[r2SCAN] Ta2N in P-31m, interstitial C, most stable site, C takes a site of N and pushes that atom out, C next to 6 Ta, host N displaced off the lattice sites: d_min(C-Ta) = 2.15 Å, C–vacancy distance (vacancy on the nearest ideal N site) = 0.02 Å